Computed values

m-HfO2, Li interstitial adjacent to a substitutional Mg impurity at the Hf site, charge -1, atom: Li with 5 O at 1.90 to 2.07 Å, 1 Mg at 2.30 Å and 1 Hf at 2.71 Å, part of the defect; PBEsol ΔSCF on r2SCAN geometries (remark: such values missed their lab check, which had only other elements); Li 1s core-level binding energy shift relative to substitutional Li on the Hf site in charge state -3 0.42 eV
monoclinic Ga2O3, Li interstitial adjacent to a substitutional Ca impurity at the Ga site, charge 0, on the Ga site with 6 O at 1.94 to 2.07 Å, atom: Li with 3 O at 1.74 to 1.80 Å and 3 Ga at 2.36 to 2.51 Å, part of the defect; r2SCAN ΔSCF (remark: such values missed their lab check, which had only other elements); Li 1s core-level binding energy shift relative to substitutional Li on the Ga site in charge state -2 1.54 eV; Li 1s initial-state CLS vs. Li_Ga (q = -2) 2.00 eV; final-state component of the Li 1s CLS (vs. Li_Ga with q = -2) -0.46 eV